First-principles data

SevenNet-0 (machine-learned potential) run on CNTaW [P3m1, #156] finished: shear modulus (Hill average) = 90.63 GPa, Young's modulus (Hill average) = 247.5 GPa, elastic constant C11 = 462.4 GPa, elastic constant C12 = 284.9 GPa, elastic constant C13 = 175.7 GPa, elastic constant C33 = 559.2 GPa
PET-MAD-S 1.6 (machine-learned potential) run on GePbSi₁₄ [P4̄2m, #111], +2% biaxial strain in the (100) plane finished: volume = 21.8 Å³/atom
r2SCAN+SOC run on gallium germanide GaGe [I4̄m2, #119] (remark: doubtful: it includes the strain energy of another functional's geometry) finished: energy of formation = 0.24 eV/atom
DFT (PBEsol) run on ordered Zr₀.₂₅Ti₀.₇₅Si [Pm, #6] finished: density of states within about 0.2 eV of the Fermi level = 0.305 states/eV per atom